formula  space group  system  theory  result
CaSc4Zn5(101) surface  P4/mmm, #123  13.2 Å thick film  DFT-LDA  WF 3.53 eV
2H-tungsten diselenide  -  Al incorporated on the W sublattice, 1 out of 8  PET-OMat-S+D3(BJ) (machine-learned potential)  ΔE_sub 2.05 eV
Ni6InGa  P4/mmm  neutral In-on-Ni antisite (next to 4 In and 8 Ni), 32-atom cell, from the pure elements  PET-OMat-S (machine-learned potential)  defect formation energy 0.70 eV
HfPt2S3Se3  P3m1, #156  Br incorporated on the S sublattice (site 1 of 3), 1 out of 12  r2SCAN+D3(BJ)  length of lattice vector a 3.650 Å; c 16.70 Å; doped-site bond distance d_avg, averaged over the 3 nearest neighbours 2.644 Å; change in average atomic volume 2.016 %
Hf5Ga2Sb  Fmmm, #69  Sn incorporated on the Sb sublattice, 1 out of 4  r2SCAN+SOC  near-Fermi-level density of states (DOS, window half-width ≈ 0.4 eV) 0.934 states/eV per atom
CoAl5  I4/mcm, #140  Cu incorporated on the Co sublattice, 1 out of 4  DFT-LDA  near-Fermi-level density of states (DOS, window half-width ≈ 0.4 eV) 0.326 states/eV per atom
La2CuAl6Si4  R-3m  (10-11) surface, 7.2 Å film  HSE  calculated band gap 0.00 eV
Sr3In4Ge2(010) surface  C2/m, #12  9.2 Å thick film  GGA-PBEsol  near-Fermi-level density of states (DOS, window half-width ≈ 0.2 eV) 0.521 states/eV per atom